Compound & Symmetry & Case & Method & Remark & Substitution energy [eV] \\
\hline
Bi$_{4}$Si$_{3}$O$_{12}$ (bismuth orthosilicate) & No. 220 & substitutional Zr impurity at the Bi site, 1 in 8 & HSE06 & doubtful: it includes the strain energy of another functional's geometry & -3.57 \\